Relaxed structures from a DFT study of Co(CO)3(NO) adsorbed on Si-terminated CoSi2(111) precovered with 2.7 N(CH3)2 per nm²

They can include metastable forms and reference structures, such as a clean host or a free molecule. Learned potentials proposed many of the starting structures, and made any amorphous part.

A slab (C9Co37H18N4O4Si72), relaxed in rev-vdW-DF2 with the first 54 atoms held:
144
Lattice="11.3475 0 0 -5.6737 9.8272 0 0 0 30" pbc="T T F"
Si 0 2.184 6
Si 3.783 2.184 6
Si 7.565 2.184 6
Si -1.891 5.46 6
Si 1.891 5.46 6
Si 5.674 5.46 6
Si -3.782 8.735 6
Si 0 8.735 6
Si 3.783 8.735 6
Co 1.891 1.092 6.772
Co 5.674 1.092 6.772
Co 9.456 1.092 6.772
Co 0 4.368 6.772
Co 3.783 4.368 6.772
Co 7.565 4.368 6.772
Co -1.891 7.643 6.772
Co 1.891 7.643 6.772
Co 5.674 7.643 6.772
Si 0 0 7.544
Si 3.783 0 7.544
Si 7.565 0 7.544
Si -1.891 3.276 7.544
Si 1.891 3.276 7.544
Si 5.674 3.276 7.544
Si -3.783 6.552 7.544
Si 0 6.552 7.544
Si 3.783 6.552 7.544
Si 1.891 1.092 9.088
Si 5.674 1.092 9.088
Si 9.456 1.092 9.088
Si 0 4.368 9.088
Si 3.783 4.368 9.088
Si 7.565 4.368 9.088
Si -1.891 7.643 9.088
Si 1.891 7.643 9.088
Si 5.674 7.643 9.088
Co 0 0 9.861
Co 3.783 0 9.861
Co 7.565 0 9.861
Co -1.891 3.276 9.861
Co 1.891 3.276 9.861
Co 5.674 3.276 9.861
Co -3.783 6.552 9.861
Co 0 6.552 9.861
Co 3.783 6.552 9.861
Si 0 2.184 10.633
Si 3.783 2.184 10.633
Si 7.565 2.184 10.633
Si -1.891 5.46 10.633
Si 1.891 5.46 10.633
Si 5.674 5.46 10.633
Si -3.782 8.735 10.633
Si 0 8.735 10.633
Si 3.783 8.735 10.633
Si 3.812 0.015 12.187
Si 7.58 0.011 12.182
Si 1.93 3.261 12.184
Si 5.693 3.267 12.189
Si 9.451 3.261 12.188
Si 0.018 6.542 12.196
Si 3.812 6.521 12.19
Si 7.567 6.525 12.184
Si -5.654 9.818 12.168
Co 0.016 2.173 12.9
Co -3.762 8.73 12.899
Co 3.803 8.723 12.898
Co 3.821 2.192 12.995
Co 7.558 2.187 12.993
Co -1.898 5.438 12.953
Co 1.928 5.434 12.953
Co 5.689 5.425 12.995
Co 0.021 8.752 12.952
Si 1.901 1.093 13.669
Si 9.465 1.077 13.669
Si 0.014 4.354 13.666
Si -1.883 7.64 13.662
Si 1.912 7.64 13.664
Si 5.696 7.638 13.67
Si 5.683 1.091 13.803
Si 3.801 4.363 13.805
Si 7.572 4.356 13.802
Si -0.033 2.144 15.176
Si 3.844 8.719 15.175
Si -3.79 8.787 15.177
Si 3.781 2.181 15.3
Si 7.577 2.172 15.299
Si 1.916 5.428 15.255
Si -1.918 5.454 15.255
Si 5.686 5.468 15.3
Si 0.023 8.764 15.255
Co 1.909 7.646 15.95
Co -1.896 7.65 15.946
Co 1.873 1.127 15.973
Co 9.443 1.051 15.973
Co 0.002 4.354 15.954
Co 5.722 7.646 15.975
Co 5.673 1.083 16.245
Co 3.786 4.379 16.247
Co 7.58 4.362 16.241
Si 0.003 6.552 16.529
Si -1.807 3.202 16.615
Si 5.677 3.275 16.602
Si 3.806 6.659 16.617
Si -1.988 9.792 16.616
Si 0.003 0.001 16.665
Si 1.757 3.223 16.746
Si -3.753 6.694 16.741
Si 2.009 9.733 16.744
N 6.636 0.498 18.108
N 2.79 3.837 18.11
N 7.604 5.493 18.105
H 3.807 1.992 18.394
H 7.735 2.296 18.391
H -1.63 5.461 18.359
H 5.498 5.545 18.391
H 1.752 5.678 18.362
H -0.122 8.512 18.363
C 7.169 1.56 18.976
C 3.446 2.847 18.979
C 2.299 4.937 18.956
C -2.547 5.357 18.951
C 6.419 5.428 18.975
C 0.253 9.354 18.956
H 5.071 0.022 19.445
H 8.804 4.365 19.433
H 3.151 5.439 19.445
H 6.337 2.067 19.492
H 4.297 3.319 19.499
H 6.399 4.456 19.497
O -3.03 8.733 19.594
H 7.839 1.125 19.74
H 2.733 2.48 19.741
H 1.625 4.54 19.737
H -2.551 6.132 19.739
H 6.461 6.23 19.735
H 0.932 8.966 19.735
O 3.459 8.241 19.839
O -0.418 2.718 19.861
N -4.037 9.158 19.995
C -0.192 1.618 20.114
C 4.402 8.846 20.102
Co -5.472 9.755 20.572
C -5.617 9.81 22.358
O 11.33 0.009 23.506

A slab (C9Co37H18N4O4Si72), relaxed in rev-vdW-DF2 with the first 54 atoms held:
144
Lattice="11.3475 0 0 -5.6737 9.8272 0 0 0 30" pbc="T T F"
Si 0 2.184 6
Si 3.783 2.184 6
Si 7.565 2.184 6
Si -1.891 5.46 6
Si 1.891 5.46 6
Si 5.674 5.46 6
Si -3.782 8.735 6
Si 0 8.735 6
Si 3.783 8.735 6
Co 1.891 1.092 6.772
Co 5.674 1.092 6.772
Co 9.456 1.092 6.772
Co 0 4.368 6.772
Co 3.783 4.368 6.772
Co 7.565 4.368 6.772
Co -1.891 7.643 6.772
Co 1.891 7.643 6.772
Co 5.674 7.643 6.772
Si 0 0 7.544
Si 3.783 0 7.544
Si 7.565 0 7.544
Si -1.891 3.276 7.544
Si 1.891 3.276 7.544
Si 5.674 3.276 7.544
Si -3.783 6.552 7.544
Si 0 6.552 7.544
Si 3.783 6.552 7.544
Si 1.891 1.092 9.088
Si 5.674 1.092 9.088
Si 9.456 1.092 9.088
Si 0 4.368 9.088
Si 3.783 4.368 9.088
Si 7.565 4.368 9.088
Si -1.891 7.643 9.088
Si 1.891 7.643 9.088
Si 5.674 7.643 9.088
Co 0 0 9.861
Co 3.783 0 9.861
Co 7.565 0 9.861
Co -1.891 3.276 9.861
Co 1.891 3.276 9.861
Co 5.674 3.276 9.861
Co -3.783 6.552 9.861
Co 0 6.552 9.861
Co 3.783 6.552 9.861
Si 0 2.184 10.633
Si 3.783 2.184 10.633
Si 7.565 2.184 10.633
Si -1.891 5.46 10.633
Si 1.891 5.46 10.633
Si 5.674 5.46 10.633
Si -3.782 8.735 10.633
Si 0 8.735 10.633
Si 3.783 8.735 10.633
Si 1.925 3.244 12.188
Si 9.467 3.247 12.188
Si 5.672 3.266 12.197
Si 3.8 6.539 12.174
Si -3.775 6.564 12.188
Si 0.015 6.56 12.178
Si -5.653 9.813 12.184
Si -1.891 9.812 12.188
Si 1.919 9.811 12.181
Co 0.034 2.162 12.937
Co 1.904 5.441 12.9
Co -1.881 5.451 12.904
Co 3.821 8.708 12.948
Co 0.015 8.752 12.942
Co 3.796 2.146 12.991
Co 7.558 2.162 12.952
Co 5.683 5.473 12.955
Co -3.789 8.741 12.997
Si 9.47 1.075 13.667
Si 0.005 4.356 13.657
Si 3.789 4.359 13.686
Si 7.57 4.362 13.675
Si -1.878 7.641 13.678
Si 1.907 7.631 13.659
Si 1.897 1.086 13.8
Si 5.677 1.079 13.792
Si 5.69 7.635 13.791
Si 0.02 2.178 15.234
Si 1.851 5.447 15.173
Si -1.887 5.468 15.191
Si 0.054 8.723 15.236
Si 3.828 8.672 15.243
Si 3.784 2.132 15.302
Si 7.552 2.157 15.251
Si 5.646 5.497 15.261
Si -3.808 8.733 15.304
Co 9.443 1.08 15.947
Co 1.919 7.621 15.948
Co -0.03 4.363 15.959
Co 3.76 4.362 15.981
Co 7.559 4.363 15.967
Co -1.875 7.664 15.968
Co 1.867 1.108 16.233
Co 5.666 1.07 16.21
Co 5.685 7.642 16.254
Si 11.267 0.068 16.632
Si 5.66 3.333 16.561
Si 9.447 3.284 16.616
Si 1.84 3.374 16.634
Si -3.686 6.51 16.624
Si 0.006 6.533 16.613
Si -1.881 9.77 16.717
Si 1.972 9.767 16.663
Si 3.658 6.471 16.761
N 2.801 0.538 18.119
N 6.655 0.489 18.086
N 4.72 7.07 18.115
H 7.688 2.33 18.356
H 3.858 2.365 18.388
H 5.794 5.251 18.38
H -3.9 8.526 18.395
H -0.033 8.461 18.358
H 3.661 8.894 18.399
C 7.152 1.576 18.945
C 3.237 1.662 18.958
C 5.411 6.091 18.972
C 4.193 8.134 18.985
C 0.388 9.282 18.951
C -3.544 9.383 18.982
H 2.355 2.201 19.345
H 1.272 0.033 19.484
H 6.305 2.063 19.458
H 6.26 6.577 19.48
H 5.024 8.623 19.517
H 1.159 8.864 19.625
H -0.406 9.723 19.572
H 7.839 1.168 19.709
H 4.715 5.7 19.735
H 3.5 7.705 19.73
H 3.816 1.292 19.824
O -0.791 1.566 19.803
O 2.043 5.553 19.808
H -2.843 9.013 19.752
O -2.502 6.199 19.994
C 1.066 5.038 20.132
N -0.651 2.667 20.154
C -1.689 5.425 20.244
Co -0.432 4.221 20.683
C -0.344 4.412 22.463
O -0.288 4.517 23.608

A slab (C9Co37H18N4O4Si72), relaxed in rev-vdW-DF2 with the first 54 atoms held:
144
Lattice="11.3475 0 0 -5.6737 9.8272 0 0 0 30" pbc="T T F"
Si 0 2.184 6
Si 3.783 2.184 6
Si 7.565 2.184 6
Si -1.891 5.46 6
Si 1.891 5.46 6
Si 5.674 5.46 6
Si -3.782 8.735 6
Si 0 8.735 6
Si 3.783 8.735 6
Co 1.891 1.092 6.772
Co 5.674 1.092 6.772
Co 9.456 1.092 6.772
Co 0 4.368 6.772
Co 3.783 4.368 6.772
Co 7.565 4.368 6.772
Co -1.891 7.643 6.772
Co 1.891 7.643 6.772
Co 5.674 7.643 6.772
Si 0 0 7.544
Si 3.783 0 7.544
Si 7.565 0 7.544
Si -1.891 3.276 7.544
Si 1.891 3.276 7.544
Si 5.674 3.276 7.544
Si -3.783 6.552 7.544
Si 0 6.552 7.544
Si 3.783 6.552 7.544
Si 1.891 1.092 9.088
Si 5.674 1.092 9.088
Si 9.456 1.092 9.088
Si 0 4.368 9.088
Si 3.783 4.368 9.088
Si 7.565 4.368 9.088
Si -1.891 7.643 9.088
Si 1.891 7.643 9.088
Si 5.674 7.643 9.088
Co 0 0 9.861
Co 3.783 0 9.861
Co 7.565 0 9.861
Co -1.891 3.276 9.861
Co 1.891 3.276 9.861
Co 5.674 3.276 9.861
Co -3.783 6.552 9.861
Co 0 6.552 9.861
Co 3.783 6.552 9.861
Si 0 2.184 10.633
Si 3.783 2.184 10.633
Si 7.565 2.184 10.633
Si -1.891 5.46 10.633
Si 1.891 5.46 10.633
Si 5.674 5.46 10.633
Si -3.782 8.735 10.633
Si 0 8.735 10.633
Si 3.783 8.735 10.633
Si 1.926 3.244 12.188
Si 9.468 3.247 12.188
Si 5.673 3.266 12.197
Si 3.801 6.539 12.174
Si -3.773 6.564 12.188
Si 0.016 6.56 12.178
Si -5.652 9.813 12.184
Si -1.89 9.812 12.188
Si 1.921 9.811 12.182
Co 0.036 2.162 12.937
Co 1.906 5.441 12.9
Co -1.879 5.451 12.904
Co 3.822 8.708 12.948
Co 0.017 8.752 12.943
Co 3.797 2.147 12.991
Co 7.559 2.162 12.951
Co 5.685 5.473 12.955
Co -3.788 8.741 12.997
Si 9.472 1.075 13.667
Si 0.007 4.357 13.657
Si 3.791 4.36 13.686
Si 7.571 4.362 13.675
Si -1.876 7.641 13.678
Si 1.909 7.631 13.659
Si 1.899 1.086 13.8
Si 5.679 1.079 13.792
Si 5.692 7.636 13.791
Si 0.022 2.178 15.234
Si 1.854 5.447 15.174
Si -1.884 5.468 15.191
Si 0.057 8.723 15.236
Si 3.83 8.672 15.243
Si 3.786 2.132 15.302
Si 7.554 2.157 15.251
Si 5.648 5.498 15.261
Si -3.805 8.734 15.304
Co 9.445 1.08 15.947
Co 1.923 7.621 15.949
Co -0.027 4.363 15.959
Co 3.763 4.362 15.982
Co 7.562 4.364 15.967
Co -1.872 7.665 15.967
Co 1.87 1.108 16.233
Co 5.669 1.07 16.21
Co 5.688 7.642 16.254
Si 11.27 0.068 16.632
Si 5.663 3.333 16.561
Si 9.45 3.284 16.616
Si 1.842 3.374 16.635
Si -3.683 6.51 16.624
Si 0.009 6.533 16.613
Si -1.878 9.77 16.716
Si 1.975 9.768 16.663
Si 3.661 6.471 16.764
N 2.805 0.538 18.119
N 6.658 0.49 18.087
N 4.727 7.071 18.115
H 7.691 2.331 18.356
H 3.862 2.364 18.388
H 5.799 5.251 18.38
H -3.898 8.527 18.395
H -0.03 8.461 18.359
H 3.665 8.894 18.399
C 7.156 1.576 18.945
C 3.242 1.662 18.958
C 5.422 6.094 18.971
C 4.201 8.136 18.985
C 0.392 9.283 18.951
C -3.54 9.382 18.982
H 2.36 2.2 19.346
H 1.278 0.033 19.486
H 6.309 2.062 19.46
H 6.274 6.581 19.472
H 5.033 8.627 19.514
H 1.163 8.863 19.624
H -0.401 9.724 19.574
H 7.845 1.169 19.708
H 4.73 5.708 19.741
H 3.512 7.707 19.733
H 3.821 1.291 19.824
O -0.779 1.571 19.795
O 2.077 5.551 19.8
H -2.838 9.011 19.75
O -2.465 6.201 20.004
N -0.626 2.669 20.149
C 1.101 5.036 20.127
C -1.652 5.427 20.251
Co -0.395 4.219 20.683
C -0.293 4.404 22.463
O -0.227 4.504 23.608

A slab (C9Co37H18N4O4Si72), relaxed in rev-vdW-DF2 with the first 54 atoms held:
144
Lattice="11.3475 0 0 -5.6737 9.8272 0 0 0 30" pbc="T T F"
Si 0 2.184 6
Si 3.783 2.184 6
Si 7.565 2.184 6
Si -1.891 5.46 6
Si 1.891 5.46 6
Si 5.674 5.46 6
Si -3.782 8.735 6
Si 0 8.735 6
Si 3.783 8.735 6
Co 1.891 1.092 6.772
Co 5.674 1.092 6.772
Co 9.456 1.092 6.772
Co 0 4.368 6.772
Co 3.783 4.368 6.772
Co 7.565 4.368 6.772
Co -1.891 7.643 6.772
Co 1.891 7.643 6.772
Co 5.674 7.643 6.772
Si 0 0 7.544
Si 3.783 0 7.544
Si 7.565 0 7.544
Si -1.891 3.276 7.544
Si 1.891 3.276 7.544
Si 5.674 3.276 7.544
Si -3.783 6.552 7.544
Si 0 6.552 7.544
Si 3.783 6.552 7.544
Si 1.891 1.092 9.088
Si 5.674 1.092 9.088
Si 9.456 1.092 9.088
Si 0 4.368 9.088
Si 3.783 4.368 9.088
Si 7.565 4.368 9.088
Si -1.891 7.643 9.088
Si 1.891 7.643 9.088
Si 5.674 7.643 9.088
Co 0 0 9.861
Co 3.783 0 9.861
Co 7.565 0 9.861
Co -1.891 3.276 9.861
Co 1.891 3.276 9.861
Co 5.674 3.276 9.861
Co -3.783 6.552 9.861
Co 0 6.552 9.861
Co 3.783 6.552 9.861
Si 0 2.184 10.633
Si 3.783 2.184 10.633
Si 7.565 2.184 10.633
Si -1.891 5.46 10.633
Si 1.891 5.46 10.633
Si 5.674 5.46 10.633
Si -3.782 8.735 10.633
Si 0 8.735 10.633
Si 3.783 8.735 10.633
Si -1.873 3.269 12.172
Si 1.905 3.289 12.188
Si 5.689 3.29 12.177
Si -3.756 6.534 12.188
Si 0.015 6.533 12.184
Si 3.777 6.536 12.194
Si -5.671 9.82 12.188
Si -1.873 9.791 12.19
Si 1.917 9.793 12.189
Co 3.805 2.174 12.902
Co 7.574 2.173 12.892
Co -1.864 5.432 12.948
Co 5.685 5.481 12.945
Co -3.788 8.709 12.948
Co 0.016 2.202 12.95
Co 1.882 5.462 13
Co 0.035 8.701 12.96
Co 3.799 8.698 12.983
Si 1.902 1.084 13.648
Si 5.686 1.078 13.663
Si 9.462 1.09 13.653
Si 3.793 4.361 13.684
Si 7.573 4.354 13.673
Si -1.879 7.621 13.688
Si 0.004 4.375 13.787
Si 1.908 7.633 13.809
Si 5.682 7.635 13.79
Si 3.799 2.178 15.189
Si 7.532 2.171 15.165
Si -0.02 2.262 15.243
Si -1.911 5.401 15.241
Si 5.693 5.469 15.244
Si -3.795 8.723 15.249
Si 1.837 5.464 15.319
Si 0.019 8.707 15.263
Si 3.793 8.723 15.286
Co 1.873 1.095 15.924
Co 9.465 1.101 15.928
Co 5.662 1.08 15.967
Co 7.552 4.325 15.975
Co 3.788 4.356 15.979
Co -1.893 7.623 15.98
Co -0.022 4.391 16.228
Co 5.69 7.641 16.229
Co 1.933 7.665 16.245
Si 3.768 0.018 16.575
Si 7.584 0.111 16.601
Si 1.959 3.228 16.602
Si 3.831 6.464 16.622
Si 7.606 6.477 16.624
Si -0.003 0.11 16.652
Si 9.347 3.188 16.722
Si 5.67 3.251 16.671
Si -0.061 6.586 16.738
N -0.997 3.801 18.111
N 0.962 7.164 18.13
N 5.693 8.818 18.074
H -3.543 8.858 18.334
H 0.139 2.019 18.359
H 1.949 5.3 18.407
H -2.12 5.587 18.409
H 3.587 8.81 18.352
H -0.085 8.998 18.398
C -4.457 8.746 18.927
C 4.509 8.743 18.944
C -0.277 2.837 18.96
C -1.608 4.812 18.991
C 1.678 6.198 18.977
C 0.464 8.252 18.986
H 2.596 6.657 19.379
H -4.431 7.776 19.446
O 2.986 1.718 19.541
H 0.558 3.343 19.473
H 4.524 7.792 19.497
H 1.311 8.748 19.488
H -0.834 5.284 19.616
H -0.959 2.415 19.719
H -2.348 4.336 19.661
H -4.489 9.553 19.681
H 4.52 9.576 19.67
H 1.049 5.9 19.835
H -0.212 7.844 19.761
O 7.935 1.521 19.891
O 5.814 5.614 19.916
N 3.978 2.137 19.976
C 6.927 2.018 20.146
C 5.652 4.5 20.158
Co 5.372 2.788 20.595
C 5.479 2.821 22.384
O 5.535 2.843 23.534

A slab (C6Co36H18N3Si72), relaxed in rev-vdW-DF2 with the first 54 atoms held:
135
Lattice="11.3475 0 0 -5.6737 9.8272 0 0 0 30" pbc="T T F"
Si 0 2.184 6
Si 3.783 2.184 6
Si 7.565 2.184 6
Si -1.891 5.46 6
Si 1.891 5.46 6
Si 5.674 5.46 6
Si -3.782 8.735 6
Si 0 8.735 6
Si 3.783 8.735 6
Co 1.891 1.092 6.772
Co 5.674 1.092 6.772
Co 9.456 1.092 6.772
Co 0 4.368 6.772
Co 3.783 4.368 6.772
Co 7.565 4.368 6.772
Co -1.891 7.643 6.772
Co 1.891 7.643 6.772
Co 5.674 7.643 6.772
Si 0 0 7.544
Si 3.783 0 7.544
Si 7.565 0 7.544
Si -1.891 3.276 7.544
Si 1.891 3.276 7.544
Si 5.674 3.276 7.544
Si -3.783 6.552 7.544
Si 0 6.552 7.544
Si 3.783 6.552 7.544
Si 1.891 1.092 9.088
Si 5.674 1.092 9.088
Si 9.456 1.092 9.088
Si 0 4.368 9.088
Si 3.783 4.368 9.088
Si 7.565 4.368 9.088
Si -1.891 7.643 9.088
Si 1.891 7.643 9.088
Si 5.674 7.643 9.088
Co 0 0 9.861
Co 3.783 0 9.861
Co 7.565 0 9.861
Co -1.891 3.276 9.861
Co 1.891 3.276 9.861
Co 5.674 3.276 9.861
Co -3.783 6.552 9.861
Co 0 6.552 9.861
Co 3.783 6.552 9.861
Si 0 2.184 10.633
Si 3.783 2.184 10.633
Si 7.565 2.184 10.633
Si -1.891 5.46 10.633
Si 1.891 5.46 10.633
Si 5.674 5.46 10.633
Si -3.782 8.735 10.633
Si 0 8.735 10.633
Si 3.783 8.735 10.633
Si 3.812 0.014 12.187
Si 7.579 0.011 12.182
Si 1.93 3.261 12.184
Si 5.693 3.267 12.189
Si 9.451 3.261 12.188
Si 0.017 6.541 12.197
Si 3.812 6.52 12.189
Si 7.567 6.524 12.184
Si -5.655 9.818 12.167
Co 0.016 2.173 12.9
Co -3.762 8.728 12.899
Co 3.802 8.723 12.898
Co 3.821 2.191 12.996
Co 7.558 2.187 12.995
Co -1.898 5.437 12.953
Co 1.928 5.434 12.954
Co 5.689 5.425 12.995
Co 0.02 8.752 12.953
Si 1.9 1.091 13.667
Si 9.465 1.077 13.668
Si 0.014 4.353 13.668
Si -1.884 7.639 13.665
Si 1.911 7.64 13.665
Si 5.695 7.637 13.668
Si 5.683 1.091 13.804
Si 3.801 4.362 13.805
Si 7.572 4.355 13.803
Si -0.034 2.143 15.176
Si 3.843 8.718 15.174
Si -3.791 8.786 15.176
Si 3.782 2.178 15.301
Si 7.577 2.173 15.302
Si 1.917 5.427 15.255
Si -1.918 5.453 15.255
Si 5.685 5.467 15.302
Si 0.021 8.764 15.255
Co 1.873 1.125 15.97
Co 9.443 1.051 15.97
Co 0.001 4.354 15.958
Co 1.908 7.645 15.953
Co 5.72 7.645 15.972
Co -1.896 7.65 15.951
Co 5.67 1.081 16.248
Co 3.787 4.379 16.248
Co 7.581 4.36 16.245
Si 0.003 6.551 16.526
Si -1.804 3.199 16.626
Si 5.677 3.274 16.603
Si 3.806 6.662 16.625
Si -1.994 9.789 16.626
Si 0.003 -0.001 16.663
Si 1.76 3.222 16.737
Si -3.757 6.694 16.735
Si 2.008 9.735 16.736
N 6.636 0.493 18.105
N 2.789 3.834 18.105
N 7.604 5.496 18.103
H 3.823 2 18.39
H 7.709 2.305 18.389
H -1.631 5.495 18.356
H 5.499 5.521 18.387
H 1.729 5.661 18.357
H -0.092 8.489 18.356
C 7.173 1.549 18.976
C 3.438 2.842 18.977
C 2.275 4.921 18.953
C -2.546 5.395 18.951
C 6.421 5.434 18.975
C 0.278 9.332 18.952
H 6.344 2.032 19.521
H 4.271 3.319 19.52
H -2.531 4.416 19.46
H 6.416 4.475 19.52
H 3.114 5.426 19.461
H -0.577 9.806 19.462
H 7.873 1.115 19.713
H 2.712 2.453 19.715
H 1.592 4.51 19.72
H -2.559 6.192 19.718
H 6.447 6.258 19.711
H 0.977 8.944 19.717
